{"formula": "SrInGaSe₄", "sg": "I222", "xc": "HSE06 hybrid DFT", "remark": "doubtful: it includes the strain energy of another functional's geometry", "alloy formation enthalpy from the I422 parent compounds SrIn₂Se₄ and SrGa₂Se₄ [meV atom⁻¹]": 2.515}